First-principles data

compound, symmetry, case, functional, remark, result
HfO2, Pca21, "Al on Hf's site next to N on O's site, charge -1, spin 1/2, on the O site with 3 Hf at a mean 2.10 Å, about C1 symmetry, nucleus: O with 3 Hf at 2.02 to 2.10 Å, 2.9 Å from the atom with the most spin", r2SCAN on HSE06 geometries, "the electron may be partly the host's own; the sign means little, as η is near 1", quadrupole coupling eQVzz/h of ¹⁷O -1.02 MHz
alpha-alumina, R-3c, "Ge(Al)–La(Al), charge 0, spin 1/2, about C1 symmetry, nucleus: O with 3 Al at 1.84 to 1.96 Å and 1 Ge at 1.94 Å, 1.94 Å from the atom with the most spin", r2SCAN on HSE06 geometries, this charge is never the stable one, quadrupole coupling eQVzz/h of ¹⁷O 2.41 MHz; net spin on the atom (in its Voronoi cell) 0.138 electrons